DFT results

* 4H-silicon carbide [P6_3mc, no. 186], nearest-neighbor Ti_Si–H_i pair, on the quasi-cubic site of Si, net spin 1 μB at charge 0 and 0 μB at charge -1, in a metastable form at charge 0: HISS (remark: one charge is never the lowest (negative U); a lower electronic state was found; one vibration describes it poorly; such barriers missed their lab check, and real ones can be far lower) classical electron capture barrier at charge 0 from the configuration coordinate diagram 0.44 eV, Marcus electron-capture barrier, q = 0 0.01 eV
* amorphous In-Ga-Zn-O (In:Ga:Zn = 1:4:1), In atom (bonded to 6 O; 2.67 Å from the defect) at interstitial H (charge +1; as a hydroxyl; nearest metals Ga at 2.3 Å, Ga at 2.6 Å, In at 2.7 Å, Zn at 3.0 Å and Ga at 3.2 Å): HSE06 on r²SCAN geometries (remark: such values missed their lab check, which had only other elements; a learned potential made the glass) ¹¹⁵In NQCC (C_Q) 165 MHz